First-principles data

SrIn7 [Fm-3m] by r2SCAN meta-GGA => electric field gradient V_zz at Sr 0.00 ×10²¹ V/m²
Sr2SnBi4 [I4/mmm] by r2SCAN+rVV10 => electric field gradient V_zz at Bi -65.3 ×10²¹ V/m², EFG asymmetry (Bi) 0.83, abs(C_Q) for Bi 666 MHz, maximum bismuth nuclear quadrupole resonance (NQR) frequency 105 MHz
BiBr6HgK [#149] by r2SCAN+rVV10 => electric field gradient V_zz at K -0.114 ×10²¹ V/m², EFG asymmetry (K) 0.00, abs(C_Q) for K 0.166 MHz, maximum potassium nuclear quadrupole resonance (NQR) frequency 0.083 MHz, electric field gradient V_zz at Bi 0.39 ×10²¹ V/m², EFG asymmetry (Bi) 0.00
Ni2P5O15 [P2/c] by r2SCAN+U => electric field gradient V_zz at Ni 3.02 ×10²¹ V/m², EFG asymmetry (Ni) 0.70, abs(C_Q) for Ni 11.8 MHz, maximum nickel nuclear quadrupole resonance (NQR) frequency 6.38 MHz
Cl6HgKRh [#163] by r2SCAN+rVV10 => electric field gradient V_zz at K -0.82 ×10²¹ V/m², EFG asymmetry (K) 0.00, abs(C_Q) for K 1.19 MHz, maximum potassium nuclear quadrupole resonance (NQR) frequency 0.596 MHz, electric field gradient V_zz at Rh 0.36 ×10²¹ V/m², EFG asymmetry (Rh) 0.00
RaSr3I8 [R-3m] by r2SCAN+rVV10 => electric field gradient V_zz at Ra 10.4 ×10²¹ V/m², EFG asymmetry (Ra) 0.00, electric field gradient V_zz at Sr 2.24 ×10²¹ V/m², EFG asymmetry (Sr) 0.41, abs(C_Q) for Sr 16.5 MHz, maximum strontium nuclear quadrupole resonance (NQR) frequency 2.71 MHz
LuPtGe [Pnma] by r2SCAN meta-GGA => electric field gradient V_zz at Lu 1.58 ×10²¹ V/m², EFG asymmetry (Lu) 0.29, abs(C_Q) for Lu 134 MHz, maximum lutetium nuclear quadrupole resonance (NQR) frequency 28.4 MHz, electric field gradient V_zz at Ge 6.73 ×10²¹ V/m², EFG asymmetry (Ge) 0.20
F15VZr3 [#167] by r2SCAN+U => electric field gradient V_zz at Zr -3.45 ×10²¹ V/m², EFG asymmetry (Zr) 0.22, abs(C_Q) for Zr 14.7 MHz, maximum zirconium nuclear quadrupole resonance (NQR) frequency 4.36 MHz, electric field gradient V_zz at V 8.20 ×10²¹ V/m², EFG asymmetry (V) 0.00
Nb4ZnGe [P4/mcc] by r2SCAN meta-GGA => electric field gradient V_zz at Nb 3.42 ×10²¹ V/m², EFG asymmetry (Nb) 0.81, abs(C_Q) for Nb 26.4 MHz, maximum niobium nuclear quadrupole resonance (NQR) frequency 4.16 MHz, electric field gradient V_zz at Zn 2.55 ×10²¹ V/m², EFG asymmetry (Zn) 0.00
Ti4GaC2Bi [P-6m2] by r2SCAN meta-GGA => electric field gradient V_zz at Bi -58.1 ×10²¹ V/m², EFG asymmetry (Bi) 0.00, abs(C_Q) for Bi 593 MHz, maximum bismuth nuclear quadrupole resonance (NQR) frequency 98.8 MHz
Ba2HfScSe6 [#225] by r2SCAN+rVV10 => electric field gradient V_zz at Ba 0.00 ×10²¹ V/m², electric field gradient V_zz at Sc 0.00 ×10²¹ V/m², electric field gradient V_zz at Hf 0.00 ×10²¹ V/m², electric field gradient V_zz at Se -5.57 ×10²¹ V/m², EFG asymmetry (Se) 0.00
AgCaRhY [#99] by r2SCAN meta-GGA => electric field gradient V_zz at Rh 0.72 ×10²¹ V/m², EFG asymmetry (Rh) 0.00
CrVSe3 [P21/m] by r2SCAN meta-GGA => electric field gradient V_zz at Cr -0.40 ×10²¹ V/m², EFG asymmetry (Cr) 0.40, abs(C_Q) for Cr 1.44 MHz, maximum chromium nuclear quadrupole resonance (NQR) frequency 0.739 MHz, electric field gradient V_zz at V 2.82 ×10²¹ V/m², EFG asymmetry (V) 0.58
Cl6HgInNa [#163] by r2SCAN+rVV10 => electric field gradient V_zz at Na -0.038 ×10²¹ V/m², EFG asymmetry (Na) 0.00, abs(C_Q) for Na 0.094 MHz, maximum sodium nuclear quadrupole resonance (NQR) frequency 0.047 MHz, electric field gradient V_zz at In 0.21 ×10²¹ V/m², EFG asymmetry (In) 0.00
P2Pd2Pt5 [#2] by r2SCAN meta-GGA => electric field gradient V_zz at P -2.33 ×10²¹ V/m², EFG asymmetry (P) 0.79
Ba4BiO15ScTi4 [#65] by r2SCAN meta-GGA => electric field gradient V_zz at Bi -4.39 ×10²¹ V/m², EFG asymmetry (Bi) 0.22, abs(C_Q) for Bi 44.8 MHz, maximum bismuth nuclear quadrupole resonance (NQR) frequency 7.44 MHz, electric field gradient V_zz at Sc -5.13 ×10²¹ V/m², EFG asymmetry (Sc) 0.46